Calculated properties

According to r2SCAN+rVV10 with HSE06 band edges, the Au(001)–polar orthorhombic hafnia-structured ZrO₂(110) interface has an n-SBH of 2.80 eV. Experiment gives Au on ZrO2 a Schottky barrier for electrons of 3.5 eV (ALD film on (100) Si, internal photoemission). At the r2SCAN+rVV10 with HSE06 band edges level, a film of α-Ta(110) on defect chalcopyrite ZnAl₂Se₄(100) (remark: this method failed a lab check: a barrier's change between two metals on one substrate) shows an n-SBH of 1.67 eV and a p-SBH of 1.56 eV. According to r2SCAN+rVV10 with HSE06 band edges, a film of trigonal HfTe₂(0001) on rhombohedral SrCN₂(011̄2) (remark: this method failed a lab check: a barrier's change between two metals on one substrate) has an n-SBH of 3.77 eV and a p-SBH of 0.641 eV. At the r2SCAN+rVV10 with HSE06 band edges level, a film of fcc Cu(111) on M'-GdTaO₄(010) (remark: this method failed a lab check: a barrier's change between two metals on one substrate; 4f levels left out) shows an n-SBH of 1.09 eV and a p-SBH of 4.51 eV. According to r2SCAN+rVV10 with HSE06 band edges, a film of hexagonal WC(101̄0) on tetragonal BaTiO₃(100) (remark: this method failed a lab check: a barrier's change between two metals on one substrate) has an n-SBH of 1.21 eV and a p-SBH of 2.07 eV. According to r2SCAN+rVV10 with HSE06 band edges, a film of trigonal PtSe₂(0001) on hexagonal BN(0001) (remark: this method failed a lab check: a barrier's change between two metals on one substrate) has an n-SBH of 3.61 eV and a p-SBH of 1.91 eV. At the r2SCAN+rVV10 with HSE06 band edges level, a film of D03 Fe₃Si(111) on InSe(0001) [P6₃/mmc] (remark: this method failed a lab check: a barrier's change between two metals on one substrate) shows an n-SBH of 0.965 eV and a p-SBH of 0.157 eV. According to r2SCAN+rVV10 with HSE06 band edges, monolayer SnS on Cr(110) (remark: the sheet didn't stay whole; this method failed a lab check: a barrier's change between two contacts, against spectra) has an n-SBH of 0.851 eV and a p-SBH of 1.29 eV. At the r2SCAN+rVV10 with HSE06 band edges level, a film of cubic HfRu(111) on monoclinic VS₄(111̄) (remark: this method failed a lab check: a barrier's change between two metals on one substrate) shows an n-SBH of 0.975 eV and a p-SBH of 0.584 eV. According to r2SCAN+rVV10 with HSE06 band edges, the Cu(001)–anatase-structured TiO₂(001) interface has an n-SBH of 0.169 eV. According to r2SCAN+rVV10 with HSE06 band edges, a film of fcc Pt(111) on orthorhombic ThS₂(001) (remark: this method failed a lab check: a barrier's change between two metals on one substrate) has an n-SBH of 0.675 eV and a p-SBH of 0.973 eV. According to r2SCAN+rVV10 with HSE06 band edges, a film of rhombohedral Y₂C(101̄4) on orthorhombic AlGaN₂(010) [wurtzite (10-10)] (remark: this method failed a lab check: a barrier's change between two metals on one substrate) has an n-SBH of 1.66 eV and a p-SBH of 2.72 eV.